Crystal	Space group	Method	Result
LaCu₃Co₄O₁₂	Im3̄, #204	r²SCAN+U	average La vibrational frequency ωav 169 cm-1; average Cu vibrational frequency ωav 284 cm-1; average Co vibrational frequency ωav 321 cm-1; average O vibrational frequency ωav 498 cm-1
SrCaP₂	P6̄2m, #189	r²SCAN+rVV10	average Sr vibrational frequency ωav 124 cm-1; average Ca vibrational frequency ωav 182 cm-1; average P vibrational frequency ωav 232 cm-1
inverse trirutile Cr₂WO₆	-	r²SCAN+U	average Cr vibrational frequency ωav 314 cm-1; average W vibrational frequency ωav 187 cm-1; average O vibrational frequency ωav 488 cm-1
Cu2ZnMnS4	I-42m	DFT-r2SCAN	average Cu vibrational frequency ωav 136 cm-1; average Zn vibrational frequency ωav 141 cm-1; average Mn vibrational frequency ωav 188 cm-1; average S vibrational frequency ωav 255 cm-1
Ba₃Sr₃NbO₈	R3̄m, #166	DFT-r2SCAN	mean vibrational frequency 226 cm-1; Debye temperature ΘD based on the mean phonon frequency ⟨ω⟩ 434 K; maximum phonon gap 153 cm-1; energy of zero-point lattice vibrations 42.1 meV/atom; constant-volume specific heat (Cv, 298 K) 0.370 J/(g K)
ZnNbO₃F	C2/m, #12	DFT-r2SCAN	average Zn vibrational frequency ωav 183 cm-1; average Nb vibrational frequency ωav 272 cm-1; average O vibrational frequency ωav 439 cm-1; average F vibrational frequency ωav 290 cm-1
half-Heusler yttrium platinum antimonide	-	DFT-r2SCAN	average Y vibrational frequency ωav 167 cm-1; average Pt vibrational frequency ωav 90 cm-1; average Sb vibrational frequency ωav 131 cm-1
V₄Zn₅	I4/mmm, #139	DFT-r2SCAN	average V vibrational frequency ωav 218 cm-1; average Zn vibrational frequency ωav 153 cm-1